DFT results

Task: estimate the PBEsol result for CsRbS (P4_2/mmc, No. 131).
Answer: bulk modulus 16 GPa

Q: What does PET-MAD-S 1.6 (machine-learned potential) give for TaNb5Si2 (P-4m2)?
A: The bulk modulus is 137 GPa.

Q: What does r²SCAN+D3(BJ) give for Zr3PtS4Se2Te2 (P1)?
A: The bulk modulus is 30 GPa.

Task: estimate the MACE-MPA-0 (machine-learned potential) result for YSc4 (I4/mmm, No. 139).
Answer: bulk modulus 48 GPa

Task: estimate the MACE-MPA-0 (machine-learned potential) result for Sn2Ge4Si3C3 (P1, No. 1).
Answer: bulk modulus 95 GPa

Q: What does HSE06 give for SrO4 (C2/c, No. 15)?
A: The bulk modulus is 63 GPa.

Task: estimate the SOGGA result for MgLiAgTiSe4 (I-4, No. 82).
Answer: bulk modulus 43 GPa

Q: What does MACE-MPA-0 (machine-learned potential) give for TiCr5Se6 (P-31m, No. 162)?
A: The bulk modulus is 58 GPa.

Q: What does PBEsol give for SnGe2Si3N8 (R-3m, No. 166)?
A: The bulk modulus is 246 GPa.

Q: What does PBEsol give for Ag8In3Sn (Imm2, No. 44)?
A: The bulk modulus is 93 GPa.

Task: estimate the PET-MAD-S 1.6 (machine-learned potential) result for Cs5AgBr4 (I4/mmm, No. 139).
Answer: bulk modulus 10 GPa

Task: estimate the PET-OMAD-S (machine-learned potential) result for Cu2HgGeSe3Te (Cm, No. 8).
Answer: bulk modulus 59 GPa

Q: What does PET-OMAD-S (machine-learned potential) give for Cu2CdGeS2Se2 (Fmm2)?
A: The bulk modulus is 69 GPa.

Q: What does MACE-MPA-0 (machine-learned potential) give for VRhGa (I4mm, No. 107)?
A: The bulk modulus is 154 GPa.

Task: estimate the PBEsol result for RaPbWO6 (P312).
Answer: bulk modulus 75 GPa

Q: What does PBEsol give for TaNbCu3In3 (P4mm)?
A: The bulk modulus is 125 GPa.